With r2SCAN+rVV10, we obtain for CaIn₂NaSe₄ (I-4m2) a net spin moment of 0.0 Bohr magnetons per atom. With r2SCAN meta-GGA, we obtain for Ba₂F₆Mg (I4/mmm) a net spin moment of 0.0 Bohr magnetons per atom. Calculations on Cu₂Ga₂LiY (Cmmm) with r2SCAN meta-GGA yield a net spin moment of 0.0 Bohr magnetons per atom. Calculations on NbO₆VZn (Cm) with r2SCAN+rVV10 yield a net spin moment of 0.0 Bohr magnetons per atom. With r2SCAN meta-GGA, we obtain for BeGeLi₂O₄ (Pc) a net spin moment of 0.0 Bohr magnetons per atom. With r2SCAN+rVV10, we obtain for Na5Sb4 (I4/mmm) a net spin moment of 0.0 Bohr magnetons per atom. Calculations on AuCsMnTe₂ (Cmme) with r2SCAN+rVV10 yield a net spin moment of 0.0 Bohr magnetons per atom. With r2SCAN+rVV10, we obtain for Cl₃NaO₂Sb₂ (C2/m) a net spin moment of 0.0 Bohr magnetons per atom. With r2SCAN+rVV10, we obtain for Au₂Br₄Zn (Ima2) a net spin moment of 0.0 Bohr magnetons per atom. With rev-vdW-DF2, we obtain for La2CdH2 (I4/mmm) a net spin moment of 0.0 Bohr magnetons per atom. Calculations on LiTaS2 (R3m) with r2SCAN meta-GGA yield a net spin moment of 0.0 Bohr magnetons per atom. Calculations on Pd₃Sb₈Zn (R-3) with r2SCAN meta-GGA yield a net spin moment of 0.0 Bohr magnetons per atom. With r2SCAN meta-GGA, we obtain for GaNi₂Zn (Fm-3m) a net spin moment of 0.0 Bohr magnetons per atom. With r2SCAN+rVV10, we obtain for PbS₃Zn₂ (Pmn2₁) a net spin moment of 0.0 Bohr magnetons per atom. Calculations on Hf3Mo3BeAs2 (P-62m) with r2SCAN meta-GGA (remark: the magnetic order is undecided) yield a net spin moment of 0.0 Bohr magnetons per atom. Calculations on half-Heusler FeSbV with DFT (PBEsol) yield a net spin moment of 0.0 Bohr magnetons per atom.